compound & symmetry & case & functional & remark & result \\
\hline
wurtzite AlN & P63mc & C interstitial, net charge -2 e & r²SCAN & - & Bader charge on a single Al atom at 2.9 Å from the defect centre 2.39 e; average partial charge from Bader analysis of 2 nitrogen atoms 3.1 Å away from the defect center -2.41 e; average partial charge from Bader analysis of 2 nitrogen atoms 3.2 Å away from the defect center -2.40 e; average partial charge from Bader analysis of 2 aluminum atoms 3.4 Å away from the defect center 2.40 e \\
clean α-Al2O3(0001) slab & - & surface Al atom (bonded to 3 O, and to Cl of the adsorbate; 0.5 Å above the adsorbate-free surface's top heavy atom) beside reacted SiMeCl3 (split into CH3Cl2Si (on Al and O) and Cl (on Al)), areal coverage of 0.73 per square nanometer & r²SCAN on r²SCAN+rVV10 geometries & other products may be lower & Bader atomic charge q(Al) in the electronic ground state 2.47 e; Bader charge of Al with the core hole (hole charge included) 2.89 e \\